Simulation summary

Calculations on WF6 adsorbed on a bare NiSi(010) slab, Pnma convention with the shortest lattice constant along b (molecular adsorbate, areal density 0.89 nm⁻²) with vdW-DF2 (remark: not checked against measurements; partly dissociated, with a bond stretched by over 18%; the thin slab distorts; the surface is metastable, as it has a lower form; at best metastable, as a reacted form is lower in r2SCAN+rVV10) yield an adsorption energy (negative if bound) of -0.69 eV.
With RPA@PBEsol//r2SCAN+rVV10, we obtain for SiCl4 on an isolated h-BN monolayer (no support) (molecular adsorbate, areal density 0.74 nm⁻²) (remark: not checked against measurements) an adsorption energy (negative if bound) of -0.29 eV.
Calculations on SiO on Al/Ni-terminated NiAl(110) with optB88-vdW//rev-vdW-DF2 (remark: the same calculation in rev-vdW-DF2 missed its lab check) yield an adsorption energy (negative if bound) of -2.19 eV and a formation energy (against H2O(g), SiH4(g) and H2(g)) of -0.96 eV.
Calculations on Hf(OiPr)4 adsorbed on amorphous Si3N4 with 4.3 NH2 and 4.3 NH per nm² (molecular adsorbate, areal density 0.43 nm⁻²) with rev-vdW-DF2//r2SCAN+rVV10 (remark: not checked against measurements; partly dissociated, with a bond stretched by over 18%; one small patch, and a learned potential made the glass; counts from the monomer, though the vapour can be largely dimers; the surface is metastable, as it has a lower form; a bond of the surface opens) yield an adsorption energy (negative if bound) of -1.69 eV.
Calculations on CH3OH on F/Ir(111) at an F precoverage of 3.9 atoms/nm² (slab area 1.03 × 10⁻¹⁴ cm² per cell) with rev-vdW-DF2 (remark: this method missed its lab check on clean surfaces) yield an adsorption energy (negative if bound) of -1.55 eV and a change in adsorption energy from the clean surface (positive if weaker) of -0.84 eV.
Calculations on thiophene adsorbed on Si(100)-(2×1), with one OH and one H on each dimer, and every OH on the same side of the row (molecular adsorbate, areal density 0.85 nm⁻²) with r2SCAN+rVV10 in VASP (remark: not checked against measurements) yield an adsorption energy (negative if bound) of -0.47 eV.
Calculations on HCOOH adsorbed on Ru(0001) precovered with 1.3 (EtCp) per nm² (1.59 nm² cell) with rev-vdW-DF2 (remark: this method missed its lab check on clean surfaces) yield an adsorption energy (negative if bound) of -0.75 eV.
Calculations on AlMe2(OiPr) adsorbed on bare InP(110) (molecular adsorbate, areal density 0.68 nm⁻²) with RPBE-D3//r2SCAN+rVV10 (remark: the same calculation in r2SCAN+rVV10 missed its lab check; counts from the monomer, though the vapour can be largely dimers) yield an adsorption energy (negative if bound) of -1.53 eV.